DFT results

* barium yttrium telluride BaY₂Te₄ (space group Pnma, #62): Boltzmann equation in r2SCAN proportion of κL due to wave-like phonon tunnelling at 300 K (Boltzmann equation, r2SCAN) 10.94 %, lattice thermal conductivity anisotropy ratio κ_max/κ_min at 300 K (BTE, r2SCAN) 2.38, lattice thermal conductivity along the least conductive direction at 300 K (BTE, r2SCAN) 1.06 W m-1 K-1, mean relative phonon linewidth at 300 K (r2SCAN) 1.4 %, orientation-averaged phonon thermal conductivity at 300 K from r²SCAN Boltzmann transport calculations 1.62 W m-1 K-1
* Sc4Ga2O (space group I4/mmm): r2SCAN meta-GGA energy width of the hyperbolic regime 0.00 eV, CIELAB chroma C*ab 4, perceptual lightness L* 75, red–green coordinate a* 2, b* 3, minimum plasma energy over polarizations 1.45 eV
* Zn2BeO3 (space group Cmc21), temperature: 300: r2SCAN+rVV10 κph ∥ c (300 K, BTE, r2SCAN) 22.21 W m-1 K-1, increase in lattice thermal conductivity on isotopic purification at 300 K (dispersion-corrected r2SCAN) 6.52 %
* strontium gallium germanide SrGaGe (space group P6₃/mmc, #194): phonons alone in r2SCAN, at 300 K electron λ_mfp (300 K, r2SCAN, any SOC correction applied) 3.0 nm, phonon-limited electrical resistivity at 300 K (r2SCAN, including any spin-orbit correction) 105.36 μΩ-cm
* Sc₂Ni₂Sn intermetallic (space group P4/mbm, #127): r2SCAN, with independent particles 193 nm k value of the film 2.11, film n at 193 nm 1.19
* ZnSeO₃ (space group Pnma, #62): r2SCAN meta-GGA lattice thermal conductivity along the most conductive direction at 300 K (BTE, r2SCAN) 2.19 W m-1 K-1
* In2SnTe (space group I-42d): r2SCAN meta-GGA (remark: without scattering by electrons) lattice contribution to the thermal conductivity along a at 300 K (Boltzmann transport, r2SCAN functional) 4.27 W m-1 K-1, component of the lattice thermal conductivity tensor along b at 300 K (DFT-r2SCAN, BTE) 4.27 W m-1 K-1, κph ∥ c (300 K, BTE, r2SCAN) 3.99 W m-1 K-1, average lattice thermal conductivity κL at 300 K without isotope scattering (Boltzmann transport equation, r2SCAN) 4.21 W m-1 K-1, lattice thermal conductivity along the most conductive direction at 300 K (BTE, r2SCAN) 4.27 W m-1 K-1
* AlB2-type MgB2 (space group P6/mmm): r2SCAN+rVV10 density ρ 2.67 g/cm3, decomposition energy ΔEd (compound minus competing phases) -34 meV/atom, cohesive energy Ec 4.99 eV per atom, density of states at the Fermi level 0.22 per eV per atom; vs observed: density 2.63 g/cm³ (hexagonal, theoretical density from lattice), cohesive energy 323.3 kcal/mol (derived from the formation enthalpy)
* silver mercury indium telluride Ag₃Hg₂In₃Te₈ (space group P4̄, #81): G₀W₀@r2SCAN (with r2SCAN's spin-orbit coupling added) calculated smallest direct gap from G0W0 with spin-orbit coupling 0.33 eV, calculated offset of the smallest direct gap above the band gap in G0W0 with SOC 0.00 eV
* magnesium zinc sulfide MgZnS₂ (space group P4̄m2, #115), donors: 5, acceptors: 5, bias: 0.3, share: 32: Kwant, on bands from HSE06's form (at 32% exact exchange) with spin-orbit coupling (remark: or more) zero-bias tunnelling resistance-area product R0A 5 log₁₀ of Ω cm²
* lanarkite-type Pb₂MoO₅: BSE on r2SCAN oxygen K-edge XANES linear dichroic signal 2.41 Mb, BSE core-exciton binding energy of the first O K-edge peak 2.2 eV
* Cu2HgSnTe4 (space group I-42m): DFT (PBEsol) average volume per atom 29.5 Å3/atom